Calculated properties

gas-phase reaction LaCp3 → LaCp2 + Cp / PBE0-D3(BJ) / shortest La-C distance to the leaving ligand in the reactant: 2.808 Å / longest La-C distance to the leaving ligand in the reactant: 2.832 Å / total Wiberg-Mayer bond order to the leaving ligand: 1.06 / Bader charge on the leaving ligand in the reactant: -0.63 e / electronic dissociation energy to unrelaxed fragments: 442 kJ/mol
gas-phase reaction La(EtCp)3 → La(EtCp)2 + EtCp / PBE0-D3(BJ) / shortest La-C distance to the leaving ligand in the reactant: 2.813 Å / longest La-C distance to the leaving ligand in the reactant: 2.836 Å / total Wiberg-Mayer bond order to the leaving ligand: 1.04 / Bader charge on the leaving ligand in the reactant: -0.62 e / electronic dissociation energy to unrelaxed fragments: 464 kJ/mol